{"formula": "LiV2Al2C", "sg": "P-3m1", "xc": "a learned potential, on a structure that the potential relaxed and DFT didn't", "volume by a learned potential, on a structure that it relaxed and DFT didn't [Å³ per atom]": 13.56, "formation energy by a learned potential, on a structure that it relaxed and DFT didn't [eV per atom]": -0.327, "energy above rivals by a learned potential, on a structure that it relaxed and DFT didn't [meV per atom]": 103}